MoVF$_{6}$ (P4/mmm, tetragonal) was studied in r2SCAN+U+rVV10, where its E$_{form}$ equals -2.92 eV per atom.
Tc$_{2}$NiMgO$_{6}$ (R3, rhombohedral) was studied in r2SCAN+U, where its E$_{form}$ equals -1.90 eV per atom.
Within r2SCAN, RuNbZr$_{2}$ (P4/mmm, tetragonal) is found to have an E$_{form}$ of -0.28 eV per atom.
Within r2SCAN, ReNb (Fd$\bar{3}$m, cubic) is found to have an E$_{form}$ of -0.22 eV per atom.
Within r2SCAN, Al$_{3}$Zn$_{2}$Mn$_{8}$Nb$_{3}$ (I4/mmm, tetragonal) is found to have an E$_{form}$ of -0.17 eV per atom.
Within vdW-DF3-opt2, AuTlSe$_{3}$ (C2/c, monoclinic) is found to have an E$_{form}$ of -0.12 eV per atom.
Within r2SCAN, PtIr$_{3}$YLa (R$\bar{3}$m, rhombohedral) is found to have an E$_{form}$ of -0.88 eV per atom.
WEuSr$_{2}$O$_{6}$ (P2$_{1}$/c, monoclinic) was studied in r2SCAN, where its E$_{form}$ equals -3.00 eV per atom.
Within r2SCAN+rVV10, Bi$_{2}$Tl$_{3}$O$_{4}$Br$_{3}$ (P4/mmm, tetragonal) is found to have an E$_{form}$ of -1.12 eV per atom.
MgSrSe$_{2}$ (R$\bar{3}$m, rhombohedral) was studied in r2SCAN, where its E$_{form}$ equals -1.86 eV per atom.
Within r2SCAN, Sr3Ca4Al7 (R-3m) is found to have an E$_{form}$ of -0.24 eV per atom.
SbCl$_{3}$·H$_{2}$O (P2$_{1}$/m, monoclinic) was studied in r2SCAN+D4, where its E$_{form}$ equals -1.05 eV per atom.
Within HSE06, KCsF$_{2}$ (Fd$\bar{3}$m, cubic) is found to have an E$_{form}$ of -2.72 eV per atom.
RbTlO2 (R-3m) was studied in r2SCAN+rVV10, where its E$_{form}$ equals -1.19 eV per atom.
BeNaAs (I4$_{1}$md, tetragonal) (nonmagnetic calculation) was studied in r2SCAN, where its E$_{form}$ equals -0.37 eV per atom.
Within r2SCAN+U, Mn$_{2}$Ag$_{3}$F$_{7}$ (I4/mmm, tetragonal) is found to have an E$_{form}$ of -1.99 eV per atom.
RhCaLiCl$_{6}$ (P$\bar{3}$1c, trigonal) was studied in r2SCAN, where its E$_{form}$ equals -1.72 eV per atom.
Within r2SCAN, HfCr$_{3}$MgN$_{5}$ (P2$_{1}$/m, monoclinic) is found to have an E$_{form}$ of -1.18 eV per atom.
Within r2SCAN, PdYSb$_{2}$ (P4/nmm, tetragonal) (nonmagnetic calculation) is found to have an E$_{form}$ of -0.87 eV per atom.
Within r2SCAN+rVV10, Bi₄IrI₂ (I4/m) is found to have an E$_{form}$ of -0.17 eV per atom.
Within PBE+U, CoBa$_{4}$O$_{5}$ (P4/nmm, tetragonal) is found to have an E$_{form}$ of -2.47 eV per atom.
TiK₂SiO₅ (P1) was studied in r2SCAN, where its E$_{form}$ equals -2.80 eV per atom.
TiCsBr$_{3}$ (P6$_{3}$/mmc, hexagonal) was studied in r2SCAN, where its E$_{form}$ equals -1.71 eV per atom.
Within r2SCAN, Al$_{2}$ZnTe$_{4}$ (I$\bar{4}$2m, tetragonal) is found to have an E$_{form}$ of -0.57 eV per atom.
hexagonal OsB$_{2}$ was studied in r2SCAN, where its E$_{form}$ equals -0.22 eV per atom.
Rb3BiS3 (P213) was studied in HSEsol, where its E$_{form}$ equals -1.03 eV per atom.
Within r2SCAN, HfIr (I-43m) is found to have an E$_{form}$ of -0.94 eV per atom. Experiment gives HfIr (phase not stated) a formation enthalpy of -196.1 kJ/mol (crystal structure not reported).
Within r2SCAN, RhLaSi (P4/nmm, tetragonal) is found to have an E$_{form}$ of -1.00 eV per atom.
Within r2SCAN, AuKS$_{2}$ (Pbam, orthorhombic) is found to have an E$_{form}$ of -0.69 eV per atom.
Nb$_{2}$CrSe$_{4}$ (C2/m, monoclinic) was studied in PBE, where its E$_{form}$ equals -0.75 eV per atom.
HeSiO$_{2}$ (P3$_{1}$21, trigonal) was studied in PBE0, where its E$_{form}$ equals -2.07 eV per atom.
Within HSEsol, PdCs$_{2}$I$_{2}$Br$_{4}$ (Imm2, orthorhombic) is found to have an E$_{form}$ of -1.06 eV per atom.